[r²SCAN] NiSi2 in Fm-3m, #225, native silicon interstitial (Si(i)) (remark: this method missed its lab check on diffusion in compounds; its lowest form is Si on Ni's site plus Ni interstitial): migration energy = 0.96 eV, activation energy for migration, measured from the lowest-lying metastable configuration on the path = 0.51 eV
[RPBE on r2SCAN geometries] TaN in P-6m2, Ag migration by the vacancy mechanism, on Ta's site, paired with a vacancy of Ta (remark: not checked against measurements; activation energies built on it missed their lab check): in-plane migration barrier, (001) plane = 3.10 eV, upper bound on the migration barrier for three-dimensional diffusion = 4.26 eV, energy of the highest solute–vacancy exchange transition state above the lowest-energy solute–vacancy pair = 1.56 eV
[optB86b-vdW on r2SCAN geometries] MoSi2 in I4/mmm, #139, aluminum interstitial migration (remark: not checked against measurements): in-plane migration barrier, (001) plane = 0.88 eV, upper bound on the migration barrier for three-dimensional diffusion = 3.17 eV
[HSE06 on r2SCAN geometries] HfC in Fm-3m, #225, copper interstitial migration (remark: not checked against measurements; a hybrid on so coarse a k-mesh is unreliable in a metal): migration barrier in all three dimensions = 1.57 eV
[r²SCAN] diffusion of the Ni self-interstitial along the (110) twin boundary in MnP-type NiSi (remark: not checked against measurements): E_m along [001] = 1.28 eV
[PBEsol on r2SCAN geometries] WSi2 in I4/mmm, Cu migration by the interstitial mechanism (remark: not checked against measurements): in-plane migration barrier, (001) plane = 3.19 eV, upper bound on the migration barrier for three-dimensional diffusion = 3.88 eV
[r²SCAN] AlPd in P2_13, #198, native aluminum interstitial (Al(i)) (remark: this method missed its lab check on diffusion in compounds; its lowest form is Al on Pd's site plus Pd interstitial): migration energy = 0.13 eV, diffusion activation energy Q, E_f + E_m, stoichiometric composition at 300 °C = 3.88 eV
[r²SCAN] Ru2Si in Pnma, #62, native silicon interstitial (Si(i)) (remark: this method missed its lab check on diffusion in compounds; a lower path may exist): migration energy along a = 1.03 eV, Q_a (E_f + E_m), stoichiometric crystal at 300 °C = 3.99 eV, activation energy for a-axis migration, measured from the lowest-lying metastable configuration on the path = 0.44 eV, migration energy along the b axis = 0.81 eV, E_f + E_m for diffusion along [010], stoichiometric crystal at 300 °C = 3.77 eV, migration barrier along c = 0.93 eV
[RPBE+D4] diffusion of the Al vacancy in bulk θ-CuAl2 (remark: the same calculation in r2SCAN missed its lab check): E_m = 0.62 eV
[HSE06] rock salt MgO, diffusion of magnesium-site gallium via magnesium vacancies, path: the lowest for long-range travel, charge -1 (remark: not checked against measurements): migration energy = 2.05 eV
[HSE06 on r2SCAN geometries] Ti2CN in I4_1/amd, #141, aluminum interstitial migration, ordered alloy (remark: not checked against measurements; a hybrid on so coarse a k-mesh is unreliable in a metal): E_m along [100] = 1.24 eV
[PBEsol on r2SCAN geometries] ScAl3 in Pm-3m, #221, vacancy-mediated germanium diffusion, Al-site substitutional–vacancy pair, vacancy also on the Al site (remark: not checked against measurements; activation energies built on it missed their lab check): migration barrier in all three dimensions = 1.14 eV, energy of the highest solute–vacancy exchange transition state above the lowest-energy solute–vacancy pair = 0.94 eV
[HSE06 on r2SCAN geometries] W2C in P-31m, #162, vacancy-mediated silicon diffusion, W-site substitutional–vacancy pair, vacancy also on the W site (remark: not checked against measurements; a hybrid on so coarse a k-mesh is unreliable in a metal; activation energies built on it missed their lab check): E_m along [001] = 2.91 eV
[r²SCAN] Ti vacancy on the Si/Ti-terminated (001) surface of C49 TiSi2, ideal bulk termination (remark: this method missed its lab check on pure metals' adatoms; a lower path may exist; a lower form of the defect may exist; uses lower magnetic states in which it wasn't relaxed; this ideal face wouldn't be stable in equilibrium): migration barrier parallel to [100] = 2.32 eV
[HSE06] c-BAs, sodium interstitial migration, path: the lowest for long-range travel, charge +1 (remark: not checked against measurements): migration energy = 2.02 eV, migration volume (positive if pressure raises the barrier) = 3.2 Å^3, dE_m/dε for in-plane biaxial strain, (001) plane (ε > 0 in tension) = -45 meV/%, lower limit over orientations of the slope of hopping barrier versus tensile strain, uniaxial loading along [110] = -84 meV/%, highest change in migration barrier per unit tensile strain over all orientations, uniaxial stress along [110] = 40 meV/%
[DD-r2SCAN] diamond cubic Si in Fd-3m, C migration by the vacancy mechanism, path: the lowest for long-range travel, on Si's site, paired with a vacancy of Si, charge 0 (remark: a change of spin could lower the barrier): migration energy = 2.67 eV
[RPBE] single Si vacancy at the mixed Si/Ti-terminated Ti5Si3(0001) surface (Mn5Si3 type), ideal surface with the energetically preferred termination (remark: the same calculation in r2SCAN missed its lab check on pure metals' adatoms; uses lower magnetic states in which it wasn't relaxed): migration energy = 2.23 eV, Q (E_f + E_m) for the stoichiometric crystal at 300 °C = 2.76 eV
[r²SCAN] m-HfO2, arsenic interstitial migration, path: the lowest for long-range travel within one plane, charge -1 (remark: not checked against measurements): migration energy = 1.78 eV, migration volume (positive if pressure raises the barrier) = 17.4 Å^3, dE_m/dε for in-plane biaxial strain, (001) plane (ε > 0 in tension) = -48 meV/%, strain coefficient of the migration energy under uniaxial tension along [100] = -123 meV/%
[PBEsol] Rh in Fm-3m, #225, boron interstitial migration, path: the lowest for long-range travel: migration energy = 2.31 eV
[r²SCAN] RhSi in P213, Rh-Si divacancy (remark: this method missed its lab check on diffusion in compounds; a lower path may exist): migration energy = 1.32 eV, diffusion activation energy Q, E_f + E_m, stoichiometric composition at 300 °C = 3.42 eV, activation energy for migration, measured from the lowest-lying metastable configuration on the path = 1.29 eV
[HSE06] α-Al2O3 in R-3c, Zr migration by the interstitial mechanism, path: the lowest for long-range travel along one line, charge +2 (remark: not checked against measurements): migration energy = 2.79 eV
[PBEsol] adsorbed atomic Hf on Al-terminated Al3Hf(112) (D0_22 structure), lowest-energy displacement pattern found for the top atoms in the termination's own unit cell (remark: the same calculation in r2SCAN missed its lab check on pure metals' adatoms; its lowest form is Hf on Al's site plus Al adatom; a lower path may exist; no saddle was resolved above the path's highest minimum; the saddle point is unconfirmed): migration barrier parallel to [11-1] = 1.66 eV, diffusion activation energy Q = E_f + E_m along [11-1], stoichiometric crystal at 300 °C = 3.35 eV, saddle-point energy for migration along [11-1] relative to the path's lowest metastable state = 0.66 eV, diffusion barrier E_m perpendicular to [11-1] = 1.56 eV, diffusion activation energy Q = E_f + E_m across [11-1], stoichiometric crystal at 300 °C = 3.25 eV, ΔE_mig (⊥ [11-1], relative to lowest metastable state on path) = 0.44 eV
[optB86b-vdW on r2SCAN geometries] Zr in P6_3/mmc, #194, vacancy-mediated ruthenium diffusion, Zr-site substitutional–vacancy pair, vacancy also on the Zr site (remark: not checked against measurements): in-plane migration barrier, (001) plane = 0.91 eV, energy of the highest solute–vacancy exchange transition state above the lowest-energy solute–vacancy pair = 0.91 eV, binding energy of the solute–vacancy pair (positive values mean binding) = 0.28 eV
[r²SCAN] 3C-SiC in F-43m, Sn migration by the interstitial mechanism, path: the lowest for long-range travel, charge +4 (remark: not checked against measurements): migration energy = 4.87 eV
[RPBE on r2SCAN geometries] NbC in Fm-3m, #225, vacancy-mediated ruthenium diffusion, Nb-site substitutional–vacancy pair, vacancy also on the Nb site (remark: not checked against measurements; the ideal crystal is unstable in this method; activation energies built on it missed their lab check): migration barrier in all three dimensions = 4.12 eV, energy of the highest solute–vacancy exchange transition state above the lowest-energy solute–vacancy pair = 2.72 eV
[PBEsol on r2SCAN geometries] Al3Ti in I4/mmm, #139, vacancy-mediated tin diffusion, Al-site substitutional–vacancy pair, vacancy also on the Al site (remark: not checked against measurements; an upper bound; activation energies built on it missed their lab check): in-plane migration barrier, (001) plane = 0.82 eV, upper bound on the migration barrier for three-dimensional diffusion = 1.48 eV, energy of the highest solute–vacancy exchange transition state above the lowest-energy solute–vacancy pair = 0.67 eV
[PBEsol] the Ru vacancy on Ru/Si-terminated CsCl-type RuSi(211), ideal cut (remark: the same calculation in r2SCAN missed its lab check on pure metals' adatoms; this ideal face wouldn't be stable in equilibrium): migration barrier parallel to [01-1] = 2.43 eV
[r²SCAN] A-La2O3, tin interstitial migration, path: the lowest for long-range travel within one plane, charge 0 (remark: not checked against measurements): migration energy = 0.66 eV, migration volume (positive if pressure raises the barrier) = 2.2 Å^3, dE_m/dε for in-plane biaxial strain, (001) plane (ε > 0 in tension) = 80 meV/%, lower limit over orientations of the slope of hopping barrier versus tensile strain, uniaxial loading along [100] = -109 meV/%, highest change in migration barrier per unit tensile strain over all orientations, uniaxial stress along [100] = 148 meV/%
[RPBE] diffusion of the Al vacancy in bulk CoAl (remark: the same calculation in r2SCAN missed its lab check; not relaxed in its magnetic state; a lower path may exist): E_m = 2.21 eV
[PBEsol] Al adatom on Al-terminated D023 Al3Zr(101), ideal surface with the energetically preferred termination (remark: the same calculation in r2SCAN missed its lab check on pure metals' adatoms): migration barrier parallel to [010] = 0.24 eV, diffusion activation energy Q = E_f + E_m along [010], stoichiometric crystal at 300 °C = 0.81 eV, diffusion barrier E_m perpendicular to [010] = 0.66 eV, diffusion activation energy Q = E_f + E_m across [010], stoichiometric crystal at 300 °C = 1.23 eV
[r²SCAN] diffusion of the Si vacancy along the coincidence interface of B20 CoSi(001) with Ti-terminated TiN(111), matched at 6:15 surface cells, rotated by 0°, TiN strained by 1.5% and -2.4% (remark: this method missed its lab check; an idealized interface; the host has moments that may be an artifact; not relaxed in its magnetic state; the interface was relaxed in a higher electronic state): E_m along [100] = 1.61 eV, E_m along [010] = 1.61 eV, minimum migration barrier over directions, relative to the bulk value = 0.53 eV, migration barrier in the easiest direction minus the bulk's, plus the segregation energy = -0.38 eV
[RPBE] Al adatom on the Al-terminated D0_22 Al3Nb(110) surface, ideal surface with the energetically preferred termination (remark: the same calculation in r2SCAN missed its lab check on pure metals' adatoms): migration barrier parallel to [-110] = 0.84 eV, diffusion activation energy Q = E_f + E_m along [-110], stoichiometric crystal at 300 °C = 1.41 eV, diffusion barrier E_m perpendicular to [-110] = 0.94 eV, diffusion activation energy Q = E_f + E_m across [-110], stoichiometric crystal at 300 °C = 1.51 eV